crystal, space group, case, theory, result
Cs2CuFeCl6, I4/mmm, -, r2SCAN+U+rVV10, magnetic moment 0.30 μB per atom
Pt2NiIn, I4/mmm, -, DFT-r2SCAN, largest atomic moment 0.90 μB; magnetisation 0.00 T; size of the spin polarisation at Fermi level 0.00 %; lead of parallel spins over the best other order -17 meV per magnetic atom
CsPO3, "P2_12_12_1, #19", -, r2SCAN0, calculated least direct gap 8.35 eV; density 3.81 g/cm³; energy above competing phases -89 meV/atom
KAl2TaO6, "C2/m, #12", spin polarization neglected, DFT-r2SCAN, formation energy -3.06 eV per atom